Relaxed structures from a DFT study of H2O2 adsorbed on hydroxylated bixbyite In2O3(111), with 3.4 bridging OH per nm²

They can include metastable forms and reference structures, such as a clean host or a free molecule. Learned potentials proposed many of the starting structures, and made any amorphous part.

A slab (H14In48O80), relaxed in r2SCAN+rVV10 with the first 49 atoms held:
142
Lattice="14.3236 0 0 -7.1618 12.4046 0 0 0 28" pbc="T T F"
H 4.276 0.312 5.001
H 11.913 3.546 5
H 5.291 8.563 5
H 0.086 6.326 5.257
H -1.729 9.163 5.256
H 1.632 9.319 5.257
O 4.125 0.157 5.938
O 12.12 3.493 5.937
O 5.232 8.755 5.94
O -0.043 6.332 6.211
O 1.694 9.202 6.211
O -1.659 9.272 6.21
O 3.449 5.996 6.622
O -3.696 6.417 6.621
O 0.241 12.394 6.621
O 8.838 3.029 6.812
O 5.363 3.233 6.812
O 7.277 6.14 6.812
O 10.528 0.131 6.859
O 2.008 3.218 6.858
O 8.942 9.053 6.859
In -1.904 5.331 7.169
In 3.492 8.091 7.17
In -1.595 11.385 7.169
In 3.666 1.933 7.328
In 7.031 1.986 7.265
In 10.812 2.209 7.328
In 9.084 5.096 7.264
In 5.364 5.319 7.264
In 7 8.26 7.328
In -0.003 8.269 7.389
In 1.7 5.216 7.525
In -3.497 8.32 7.525
In 1.79 11.269 7.525
In 0.347 2.245 7.673
In -5.394 10.978 7.673
In 5.04 11.583 7.672
O 1.87 0.644 7.817
O 12.826 1.298 7.816
O 6.782 10.46 7.818
O -0.257 4.351 8.133
O 3.517 10.007 8.134
O -3.268 10.448 8.133
O 5.279 0.783 8.196
O 11.002 4.181 8.196
O 5.197 7.437 8.195
O -1.653 7.294 8.305
O 1.667 7.327 8.305
O -0.021 10.185 8.306
O 7.316 2.254 9.323
O 5.454 4.944 9.325
O 8.723 5.213 9.33
O 10.552 1.843 9.525
O 3.477 2.344 9.522
O 7.448 8.218 9.526
O 1.941 4.882 9.688
O -3.906 8.279 9.689
O 1.96 11.642 9.695
O 0.291 2.021 9.847
O -5.56 11.139 9.847
O 5.253 11.645 9.852
In 2.054 0.872 10.168
In 5.407 1.292 10.199
In 12.537 1.345 10.164
In 10.505 4.052 10.206
In 5.566 7.071 10.204
In 6.885 10.188 10.162
In 0.002 4.14 10.314
In -3.58 10.332 10.313
In 3.563 10.329 10.327
In 7.164 4.136 10.366
In 8.759 1.2 10.456
In 3.82 4.217 10.453
In 1.79 6.926 10.457
In 8.905 6.99 10.464
In -2.054 7.395 10.457
In 0.268 10.489 10.464
O -0.289 6.251 10.778
O 1.889 9.019 10.795
O -1.607 9.531 10.772
O -1.932 3.384 10.948
O 5.192 9.041 10.943
O -3.268 12.386 10.946
O 6.87 0.067 11.109
O 10.848 5.932 11.134
O 3.77 6.413 11.123
O 5.604 3.042 11.375
O 8.891 3.322 11.373
O 6.998 6.035 11.376
O 12.652 0.938 12.308
O 1.646 0.977 12.314
O 7.186 10.488 12.308
O 9.13 0.827 12.463
O 0.268 3.943 12.492
O 3.325 4.052 12.451
O 9.029 7.485 12.465
O -3.879 10.198 12.489
O 3.591 10.639 12.526
O 1.508 6.963 12.804
O -1.849 7.628 12.807
O 0.361 10.259 12.775
In -0.339 6.032 12.96
In 2.083 9.054 13
In -1.759 9.696 12.956
In -1.689 3.056 13.109
In 5.382 9.418 13.093
In -3.683 12.341 13.108
In 7.161 12.403 13.221
In 7.292 0.031 13.285
In 3.516 6.016 13.313
In -3.662 6.35 13.329
In 10.853 0.178 13.438
In 8.968 2.959 13.444
In 5.235 3.154 13.448
In 1.893 2.925 13.467
In 7.287 6.287 13.45
In 8.761 9.295 13.469
O 3.861 8.077 13.749
O -2.001 5.055 13.775
O -1.797 11.624 13.774
O 7.06 2.121 13.89
O 8.966 5.049 13.887
O 5.485 5.215 13.885
O 3.677 1.833 14.041
O 10.891 2.262 14.033
O 6.924 8.303 14.04
O 0.025 1.938 14.405
O -5.499 11.405 14.405
O 5.457 11.466 14.397
O 2.195 4.769 14.69
O -4.101 8.123 14.695
O 1.913 12.042 14.823
H 3.523 8.676 15.228
O 1.846 9.549 15.208
H 1.871 10.581 15.162
H 5.455 11.307 15.348
H -0.115 1.942 15.358
H -5.425 11.518 15.359
H 9.011 0.16 15.63
H 2.339 4.767 15.64
H -4.192 7.995 15.643
O 3.082 9.251 15.926

A slab (H14In48O80), relaxed in r2SCAN+rVV10 with the first 49 atoms held:
142
Lattice="14.3236 0 0 -7.1618 12.4046 0 0 0 28" pbc="T T F"
H 4.276 0.312 5.001
H 11.913 3.546 5
H 5.291 8.563 5
H 0.086 6.326 5.257
H -1.729 9.163 5.256
H 1.632 9.319 5.257
O 4.125 0.157 5.938
O 12.12 3.493 5.937
O 5.232 8.755 5.94
O -0.043 6.332 6.211
O 1.694 9.202 6.211
O -1.659 9.272 6.21
O 3.449 5.996 6.622
O -3.696 6.417 6.621
O 0.241 12.394 6.621
O 8.838 3.029 6.812
O 5.363 3.233 6.812
O 7.277 6.14 6.812
O 10.528 0.131 6.859
O 2.008 3.218 6.858
O 8.942 9.053 6.859
In -1.904 5.331 7.169
In 3.492 8.091 7.17
In -1.595 11.385 7.169
In 3.666 1.933 7.328
In 7.031 1.986 7.265
In 10.812 2.209 7.328
In 9.084 5.096 7.264
In 5.364 5.319 7.264
In 7 8.26 7.328
In -0.003 8.269 7.389
In 1.7 5.216 7.525
In -3.497 8.32 7.525
In 1.79 11.269 7.525
In 0.347 2.245 7.673
In -5.394 10.978 7.673
In 5.04 11.583 7.672
O 1.87 0.644 7.817
O 12.826 1.298 7.816
O 6.782 10.46 7.818
O -0.257 4.351 8.133
O 3.517 10.007 8.134
O -3.268 10.448 8.133
O 5.279 0.783 8.196
O 11.002 4.181 8.196
O 5.197 7.437 8.195
O -1.653 7.294 8.305
O 1.667 7.327 8.305
O -0.021 10.185 8.306
O 7.311 2.252 9.324
O 5.466 4.96 9.335
O 8.732 5.237 9.339
O 10.544 1.837 9.517
O 3.485 2.349 9.524
O 7.462 8.215 9.553
O 1.949 4.888 9.685
O -3.909 8.273 9.712
O 1.954 11.647 9.683
O 0.288 2.019 9.835
O -5.56 11.135 9.849
O 5.253 11.649 9.84
In 6.873 10.191 10.146
In 2.057 0.877 10.167
In 5.41 1.288 10.209
In 12.533 1.347 10.154
In 10.496 4.038 10.198
In 5.578 7.075 10.208
In 0.004 4.137 10.306
In -3.575 10.336 10.313
In 3.562 10.338 10.305
In 7.176 4.144 10.361
In 0.264 10.489 10.448
In 8.752 1.195 10.457
In 3.827 4.225 10.46
In 1.788 6.926 10.454
In 8.917 6.999 10.545
In -2.06 7.387 10.464
O -0.301 6.251 10.773
O 1.884 9.027 10.768
O -1.602 9.518 10.77
O -1.936 3.383 10.934
O 5.18 9.043 10.931
O -3.269 12.382 10.955
O 6.867 0.045 11.122
O 10.832 5.917 11.145
O 3.776 6.433 11.13
O 5.611 3.055 11.37
O 8.888 3.314 11.368
O 7.041 6.06 11.389
O 12.632 0.929 12.294
O 1.639 1.01 12.283
O 7.136 10.513 12.288
O 9.118 0.826 12.458
O 0.291 3.939 12.452
O 3.338 4.085 12.459
O -3.873 10.177 12.492
O 3.583 10.667 12.478
O 9.107 7.487 12.628
O 1.489 6.979 12.783
O -1.882 7.605 12.844
O 0.36 10.204 12.792
In -1.756 9.679 12.939
In -0.328 6.011 12.956
In 2.087 9.086 12.952
In -1.676 3.013 13.093
In 5.305 9.426 13.087
In -3.687 12.349 13.13
In -0.012 0.039 13.211
In 3.498 6.058 13.326
In 10.692 6.189 13.327
In 0.149 12.398 13.326
In 1.9 2.936 13.445
In 8.945 2.898 13.441
In 5.234 3.165 13.445
In 8.662 9.404 13.37
In 10.822 0.166 13.472
In 7.287 6.256 13.469
O -1.948 4.982 13.761
O 3.752 8.147 13.783
O -1.794 11.599 13.764
O 7.032 2.094 13.885
O 8.929 4.974 13.883
O 5.469 5.233 13.892
O 3.679 1.852 14.026
O 10.886 2.25 14.03
O 6.833 8.274 13.969
O -5.493 11.587 14.32
O 0 1.979 14.382
O 5.456 11.452 14.39
O 2.154 4.798 14.673
O 1.914 11.886 14.689
H -5.399 11.314 15.242
H -0.129 1.965 15.336
H 5.537 11.324 15.342
O -3.698 7.017 15.366
O -5.022 9.086 15.401
H -4.293 7.91 15.451
H 2.295 4.78 15.623
H 7.466 8.539 15.559
H 1.851 12.012 15.639
H 10.225 6.354 15.939
O 8.124 8.831 16.241

A slab (H14In48O80), relaxed in r2SCAN+rVV10 with the first 49 atoms held:
142
Lattice="14.3236 0 0 -7.1618 12.4046 0 0 0 28" pbc="T T F"
H 4.276 0.312 5.001
H 11.913 3.546 5
H 5.291 8.563 5
H 0.086 6.326 5.257
H -1.729 9.163 5.256
H 1.632 9.319 5.257
O 4.125 0.157 5.938
O 12.12 3.493 5.937
O 5.232 8.755 5.94
O -0.043 6.332 6.211
O 1.694 9.202 6.211
O -1.659 9.272 6.21
O 3.449 5.996 6.622
O -3.696 6.417 6.621
O 0.241 12.394 6.621
O 8.838 3.029 6.812
O 5.363 3.233 6.812
O 7.277 6.14 6.812
O 10.528 0.131 6.859
O 2.008 3.218 6.858
O 8.942 9.053 6.859
In -1.904 5.331 7.169
In 3.492 8.091 7.17
In -1.595 11.385 7.169
In 3.666 1.933 7.328
In 7.031 1.986 7.265
In 10.812 2.209 7.328
In 9.084 5.096 7.264
In 5.364 5.319 7.264
In 7 8.26 7.328
In -0.003 8.269 7.389
In 1.7 5.216 7.525
In -3.497 8.32 7.525
In 1.79 11.269 7.525
In 0.347 2.245 7.673
In -5.394 10.978 7.673
In 5.04 11.583 7.672
O 1.87 0.644 7.817
O 12.826 1.298 7.816
O 6.782 10.46 7.818
O -0.257 4.351 8.133
O 3.517 10.007 8.134
O -3.268 10.448 8.133
O 5.279 0.783 8.196
O 11.002 4.181 8.196
O 5.197 7.437 8.195
O -1.653 7.294 8.305
O 1.667 7.327 8.305
O -0.021 10.185 8.306
O 7.314 2.244 9.328
O 5.444 4.948 9.329
O 8.718 5.211 9.327
O 10.552 1.842 9.526
O 3.479 2.343 9.525
O 7.446 8.216 9.525
O 1.944 4.885 9.691
O -3.908 8.28 9.69
O 1.955 11.646 9.687
O 0.292 2.022 9.847
O -5.559 11.14 9.846
O 5.261 11.644 9.847
In 2.056 0.873 10.173
In 5.416 1.282 10.207
In 12.537 1.345 10.171
In 10.502 4.048 10.207
In 5.56 7.07 10.205
In 6.889 10.185 10.163
In 0.001 4.139 10.314
In -3.579 10.334 10.311
In 3.567 10.336 10.306
In 7.16 4.131 10.362
In 8.761 1.198 10.468
In 3.817 4.214 10.464
In 1.785 6.927 10.454
In 8.902 6.988 10.462
In -2.059 7.392 10.456
In 0.262 10.49 10.455
O -0.291 6.253 10.777
O 1.886 9.023 10.772
O -1.607 9.529 10.772
O -1.932 3.39 10.946
O 5.192 9.039 10.948
O -3.264 12.384 10.948
O 6.876 0.05 11.134
O 10.835 5.934 11.134
O 3.763 6.433 11.144
O 5.597 3.043 11.374
O 8.886 3.326 11.375
O 6.994 6.031 11.369
O 12.656 0.941 12.307
O 1.651 0.972 12.317
O 7.196 10.473 12.309
O 9.135 0.839 12.47
O 0.271 3.948 12.49
O 3.323 4.069 12.463
O 9.005 7.486 12.47
O -3.878 10.2 12.486
O 3.583 10.654 12.474
O 1.493 6.988 12.814
O -1.866 7.621 12.806
O 0.358 10.202 12.798
In -0.345 6.031 12.957
In 2.098 9.093 12.951
In -1.771 9.687 12.954
In -1.689 3.05 13.11
In 5.357 9.462 13.086
In -3.671 12.344 13.113
In 7.161 12.402 13.227
In 7.331 0.001 13.333
In 3.493 6.046 13.33
In 10.652 6.344 13.33
In 8.967 2.944 13.45
In 5.236 3.163 13.45
In 7.288 6.268 13.437
In 10.842 0.171 13.476
In 1.893 2.929 13.47
In 8.76 9.303 13.464
O -2.005 5.054 13.771
O 3.783 8.151 13.817
O -1.785 11.611 13.775
O 7.053 2.119 13.883
O 8.963 5.043 13.884
O 5.468 5.24 13.88
O 3.679 1.838 14.039
O 10.894 2.268 14.032
O 6.894 8.293 14.047
O 0.033 1.944 14.402
O -5.5 11.392 14.406
O 5.456 11.487 14.358
O 2.183 4.786 14.698
O -4.125 8.123 14.695
O 1.932 11.872 14.681
H 5.388 11.067 15.235
H -0.115 1.934 15.354
H 4.26 8.766 15.442
H -5.457 11.488 15.364
H 2.357 4.762 15.643
H -4.21 8.007 15.646
H 6.352 8.384 15.627
H 1.889 11.946 15.639
O 4.782 9.383 16.013
O 5.862 8.532 16.485

A slab (H14In48O80), relaxed in r2SCAN+rVV10 with the first 49 atoms held:
142
Lattice="14.3236 0 0 -7.1618 12.4046 0 0 0 28" pbc="T T F"
H 4.276 0.312 5.001
H 11.913 3.546 5
H 5.291 8.563 5
H 0.086 6.326 5.257
H -1.729 9.163 5.256
H 1.632 9.319 5.257
O 4.125 0.157 5.938
O 12.12 3.493 5.937
O 5.232 8.755 5.94
O -0.043 6.332 6.211
O 1.694 9.202 6.211
O -1.659 9.272 6.21
O 3.449 5.996 6.622
O -3.696 6.417 6.621
O 0.241 12.394 6.621
O 8.838 3.029 6.812
O 5.363 3.233 6.812
O 7.277 6.14 6.812
O 10.528 0.131 6.859
O 2.008 3.218 6.858
O 8.942 9.053 6.859
In -1.904 5.331 7.169
In 3.492 8.091 7.17
In -1.595 11.385 7.169
In 3.666 1.933 7.328
In 7.031 1.986 7.265
In 10.812 2.209 7.328
In 9.084 5.096 7.264
In 5.364 5.319 7.264
In 7 8.26 7.328
In -0.003 8.269 7.389
In 1.7 5.216 7.525
In -3.497 8.32 7.525
In 1.79 11.269 7.525
In 0.347 2.245 7.673
In -5.394 10.978 7.673
In 5.04 11.583 7.672
O 1.87 0.644 7.817
O 12.826 1.298 7.816
O 6.782 10.46 7.818
O -0.257 4.351 8.133
O 3.517 10.007 8.134
O -3.268 10.448 8.133
O 5.279 0.783 8.196
O 11.002 4.181 8.196
O 5.197 7.437 8.195
O -1.653 7.294 8.305
O 1.667 7.327 8.305
O -0.021 10.185 8.306
O 7.311 2.252 9.324
O 5.466 4.961 9.335
O 8.732 5.238 9.339
O 10.545 1.837 9.517
O 3.485 2.349 9.524
O 7.462 8.216 9.554
O 1.949 4.888 9.685
O -3.909 8.273 9.712
O 1.954 11.647 9.683
O 0.288 2.019 9.835
O -5.56 11.135 9.849
O 5.253 11.649 9.84
In 6.873 10.192 10.146
In 2.057 0.877 10.168
In 5.41 1.288 10.209
In 12.533 1.347 10.154
In 10.496 4.038 10.198
In 5.578 7.075 10.208
In 0.004 4.137 10.306
In -3.576 10.336 10.314
In 3.562 10.338 10.305
In 7.176 4.144 10.361
In 0.264 10.489 10.448
In 8.752 1.196 10.457
In 3.827 4.225 10.46
In 1.789 6.926 10.454
In 8.917 6.999 10.546
In -2.06 7.387 10.465
O -0.3 6.251 10.773
O 1.884 9.027 10.768
O -1.602 9.519 10.769
O -1.936 3.383 10.935
O 5.18 9.043 10.931
O -3.269 12.382 10.955
O 6.867 0.045 11.122
O 10.831 5.917 11.146
O 3.777 6.433 11.13
O 5.611 3.055 11.37
O 8.888 3.314 11.368
O 7.042 6.059 11.389
O 12.633 0.93 12.294
O 1.639 1.01 12.283
O 7.136 10.514 12.289
O 9.118 0.827 12.458
O 0.291 3.939 12.452
O 3.338 4.086 12.46
O -3.874 10.177 12.493
O 3.583 10.667 12.478
O 9.107 7.487 12.629
O 1.489 6.979 12.782
O -1.88 7.605 12.841
O 0.36 10.205 12.792
In -1.756 9.679 12.939
In -0.328 6.012 12.955
In 2.087 9.086 12.952
In -1.676 3.014 13.093
In 5.304 9.426 13.087
In -3.686 12.35 13.13
In -0.011 0.04 13.212
In 3.499 6.058 13.327
In 10.692 6.189 13.329
In 0.149 12.398 13.326
In 1.9 2.937 13.446
In 8.946 2.898 13.441
In 5.234 3.165 13.445
In 8.66 9.403 13.371
In 10.823 0.166 13.472
In 7.289 6.254 13.47
O -1.947 4.982 13.762
O 3.752 8.147 13.783
O -1.794 11.599 13.764
O 7.032 2.094 13.885
O 8.931 4.974 13.883
O 5.469 5.233 13.892
O 3.679 1.852 14.026
O 10.887 2.25 14.03
O 6.832 8.273 13.966
O -5.49 11.588 14.321
O 0.001 1.979 14.382
O 5.456 11.454 14.391
O 2.154 4.799 14.673
O 1.914 11.886 14.689
H -5.392 11.306 15.241
H -0.128 1.965 15.337
H 5.534 11.329 15.343
O -3.678 7.04 15.357
H -4.274 7.931 15.439
O -5.029 9.092 15.406
H 2.294 4.781 15.624
H 7.472 8.498 15.55
H 1.852 12.012 15.639
H 10.256 6.39 15.951
O 8.138 8.748 16.242

A slab (H14In48O80), relaxed in r2SCAN+rVV10 with the first 49 atoms held:
142
Lattice="14.3236 0 0 -7.1618 12.4046 0 0 0 28" pbc="T T F"
H 4.276 0.312 5.001
H 11.913 3.546 5
H 5.291 8.563 5
H 0.086 6.326 5.257
H -1.729 9.163 5.256
H 1.632 9.319 5.257
O 4.125 0.157 5.938
O 12.12 3.493 5.937
O 5.232 8.755 5.94
O -0.043 6.332 6.211
O 1.694 9.202 6.211
O -1.659 9.272 6.21
O 3.449 5.996 6.622
O -3.696 6.417 6.621
O 0.241 12.394 6.621
O 8.838 3.029 6.812
O 5.363 3.233 6.812
O 7.277 6.14 6.812
O 10.528 0.131 6.859
O 2.008 3.218 6.858
O 8.942 9.053 6.859
In -1.904 5.331 7.169
In 3.492 8.091 7.17
In -1.595 11.385 7.169
In 3.666 1.933 7.328
In 7.031 1.986 7.265
In 10.812 2.209 7.328
In 9.084 5.096 7.264
In 5.364 5.319 7.264
In 7 8.26 7.328
In -0.003 8.269 7.389
In 1.7 5.216 7.525
In -3.497 8.32 7.525
In 1.79 11.269 7.525
In 0.347 2.245 7.673
In -5.394 10.978 7.673
In 5.04 11.583 7.672
O 1.87 0.644 7.817
O 12.826 1.298 7.816
O 6.782 10.46 7.818
O -0.257 4.351 8.133
O 3.517 10.007 8.134
O -3.268 10.448 8.133
O 5.279 0.783 8.196
O 11.002 4.181 8.196
O 5.197 7.437 8.195
O -1.653 7.294 8.305
O 1.667 7.327 8.305
O -0.021 10.185 8.306
O 7.316 2.247 9.33
O 5.481 4.968 9.34
O 8.732 5.236 9.343
O 10.537 1.829 9.52
O 3.487 2.369 9.514
O 7.469 8.215 9.557
O 1.952 4.893 9.686
O -3.905 8.26 9.702
O 1.937 11.632 9.696
O 0.288 2.019 9.833
O -5.564 11.149 9.83
O 5.249 11.644 9.84
In 2.058 0.884 10.148
In 5.423 1.308 10.201
In 12.533 1.34 10.15
In 10.492 4.021 10.195
In 5.591 7.081 10.209
In 6.884 10.194 10.156
In 0.006 4.135 10.301
In -3.56 10.347 10.27
In 3.56 10.331 10.313
In 7.186 4.151 10.371
In 8.746 1.179 10.47
In 3.833 4.236 10.459
In 1.792 6.93 10.457
In -2.059 7.38 10.472
In 0.236 10.469 10.477
In 8.929 7.003 10.56
O -0.292 6.245 10.773
O 1.875 9.028 10.788
O -1.619 9.501 10.809
O 3.903 0.014 10.914
O -1.934 3.373 10.93
O 5.19 9.043 10.943
O 6.844 0.032 11.147
O 10.827 5.895 11.137
O 3.784 6.435 11.127
O 5.621 3.067 11.374
O 8.888 3.304 11.381
O 7.064 6.08 11.408
O 12.633 0.915 12.29
O 1.632 0.998 12.279
O -3.928 10.247 12.348
O 7.162 10.504 12.292
O 0.305 3.922 12.442
O 9.092 0.803 12.474
O 3.354 4.087 12.466
O 3.589 10.655 12.487
O 9.17 7.48 12.672
O 1.502 6.978 12.795
O -1.894 7.541 12.832
O 0.296 10.165 12.839
In -0.312 5.994 12.953
In 2.079 9.098 12.972
In -1.896 9.615 13.02
In -1.669 2.981 13.084
In 5.355 9.417 13.105
In -3.704 12.356 13.055
In 14.312 0.015 13.206
In 3.51 6.065 13.325
In 10.711 6.111 13.318
In 0.116 12.35 13.338
In 1.906 2.934 13.44
In 5.236 3.169 13.445
In 8.756 9.405 13.416
In 10.811 0.15 13.47
In 8.927 2.873 13.451
In 7.305 6.291 13.491
O -1.92 4.937 13.759
O 3.779 8.152 13.778
O -1.864 11.565 13.845
O 7.011 2.062 13.896
O 8.923 4.96 13.904
O 5.486 5.245 13.894
O 3.677 1.834 14.009
O 10.878 2.231 14.022
O 6.95 8.329 14.016
O -5.518 11.468 14.336
O 0.017 1.947 14.381
O 5.453 11.451 14.392
O 2.162 4.789 14.672
O 1.9 11.853 14.692
O -3.655 9.261 14.797
H -5.196 11.404 15.247
H -0.132 1.946 15.332
H -2.794 10.873 15.335
H 5.534 11.327 15.344
O -3.591 6.862 15.424
H -3.625 7.892 15.368
H 2.274 4.781 15.626
H 1.841 11.953 15.646
O -3.479 10.326 15.789
H 9.949 6.538 15.882
